First-principles data

## monoclinic Ru2Co2NiSi10(100) surface [C2/m], thickness t = 9.1 Å
WC results
density of electronic states g(E) within roughly 0.2 eV on either side of the Fermi level: 0.426 states/eV per atom